Simulation summary

[rev-vdW-DF2] CH3CHCH adsorbed on Co(0001): smallest bond length between C of the adsorbate and Co of the surface = 1.92 Å, smallest bond length between H of the adsorbate and Co of the surface = 1.79 Å, longest C-H bond length in the adsorbate = 1.16 Å, d_max(C-C) within the adsorbate = 1.51 Å
[rev-vdW-DF2] CH3CHCHC(CH3)O adsorbate on the Co/Si-terminated CoSi2(110) facet: smallest bond length between C of the adsorbate and Co of the surface = 2.15 Å, smallest bond length between C of the adsorbate and Si of the surface = 1.94 Å, smallest bond length between O of the adsorbate and Si of the surface = 1.69 Å, d_max(C-C) within the adsorbate = 1.52 Å, C–O bond length in the adsorbate = 1.44 Å
[rev-vdW-DF2] CHNC(CH3)NCH adsorbed on Al/Co-terminated CoAl(110): smallest bond length between C of the adsorbate and Co of the surface = 1.92 Å, smallest bond length between C of the adsorbate and Al of the surface = 2.54 Å, smallest bond length between N of the adsorbate and Co of the surface = 1.89 Å, smallest bond length between N of the adsorbate and Al of the surface = 1.90 Å, longest C-N bond length in the adsorbate = 1.40 Å, d_C–C of the adsorbed species = 1.49 Å
[rev-vdW-DF2] HCO adsorbate on the Co/Si-terminated CoSi(100) facet (remark: some starts fell apart, so it may be short-lived): smallest bond length between C of the adsorbate and Co of the surface = 1.81 Å, smallest bond length between C of the adsorbate and Si of the surface = 2.37 Å, smallest bond length between O of the adsorbate and Si of the surface = 1.81 Å, C–H bond length in the adsorbate = 1.11 Å, C–O bond length in the adsorbate = 1.31 Å